{"formula": "Ag3Ge2P6Si3", "sg": "I-43m", "xc": "r²SCAN+rVV10", "ΔEf [eV per atom]": -0.15}
{"formula": "O4Ti2V", "sg": "Fdd2", "xc": "r²SCAN+U", "ΔEf [eV per atom]": -2.83}
{"formula": "La4NiTe4", "sg": "P-43m", "xc": "DFT (r2SCAN)", "ΔEf [eV per atom]": -1.55}
{"formula": "As2Sr2Zn", "sg": "Ibam", "xc": "r²SCAN+rVV10", "ΔEf [eV per atom]": -1.16}
{"formula": "SbTe", "sg": "R-3m", "xc": "r²SCAN+D4", "ΔEf [eV per atom]": -0.04}
{"formula": "rocksalt cobaltous oxide", "sg": "Fm-3m", "xc": "DFT (r2SCAN)", "ΔEf [eV per atom]": -1.07, "experimental value": "formation enthalpy -237.9 kJ/mol (cubic, 298.15 K)"}
{"formula": "WSe2 (tungsten(IV) selenide)", "sg": "P-6m2", "xc": "HSE06+D3", "ΔEf [eV per atom]": -0.63, "experimental value": "WSe2 (P63/mmc): formation enthalpy -190.2 kJ/mol (298.15 K, third-law evaluation of vapour pressures at 1173-1423 K, uncertainty 10 kJ/mol, Knudsen effusion)"}
{"formula": "O4RuV", "sg": "P2_1", "xc": "DFT (r2SCAN)", "ΔEf [eV per atom]": -1.93}
{"formula": "Cu4SrZn2", "sg": "Pnma", "xc": "DFT (r2SCAN)", "ΔEf [eV per atom]": -0.09}
{"formula": "InO19Ta7", "sg": "P-6c2", "xc": "hybrid DFT (HSE06)", "ΔEf [eV per atom]": -2.79}
{"formula": "HfTiCoCu", "sg": "F-43m", "xc": "DFT (r2SCAN)", "ΔEf [eV per atom]": -0.22}
{"formula": "BeO8Si2Zn3", "sg": "C2", "xc": "DFT (r2SCAN)", "ΔEf [eV per atom]": -2.38}
{"formula": "As2Mg9MnO16", "sg": "R-3m", "xc": "r²SCAN+U+rVV10", "ΔEf [eV per atom]": -2.62}
{"formula": "Se4Sn3", "sg": "R-3m", "xc": "optB86b-vdW", "ΔEf [eV per atom]": -0.41}
{"formula": "AlCoO3", "sg": "R-3", "xc": "r²SCAN+U+rVV10", "ΔEf [eV per atom]": -2.26}
{"formula": "Mg2NSb", "sg": "Cmcm", "xc": "DFT (r2SCAN)", "ΔEf [eV per atom]": -0.55}